{"formula": "Si(OEt)4 adsorbed on bare Rh(111)", "case": "molecularly adsorbed at 1.01 per nm²", "xc": "rev-vdW-DF2", "minimum O-Rh distance between adsorbate O and surface Rh [Å]": 2.40}